First-principles data

Crystal; System; Theory; Remark; Layer-resolved out-of-plane cation–anion polar shift (cation layer 2) [Å]; Layer-resolved out-of-plane cation–anion polar shift (cation layer 3) [Å]; Layer-resolved out-of-plane cation–anion polar shift (cation layer 4) [Å]; Layer-resolved out-of-plane cation–anion polar shift (cation layer 5) [Å]; Layer-resolved out-of-plane cation–anion polar shift (cation layer 6) [Å]; Layer-resolved out-of-plane cation–anion polar shift (cation layer 7) [Å]
a shorted capacitor of polar (Pca21) Hf0.5Zr0.5O2 (001) between Mo(110) electrodes; 8 cation planes thick, ordered alloy, bcc Mo strained to fit the film, abrupt single-domain model, polarization counted from cubic fluorite, polarized from bottom to top, with one added O atom between cation planes 3 and 4 from the bottom, one per 79 Å², neutral cell, planes counted from the interface that the polarization points away from; r2SCAN+rVV10; not checked against measurements; 0.27; 0.25; 0.27; 0.28; 0.29; 0.28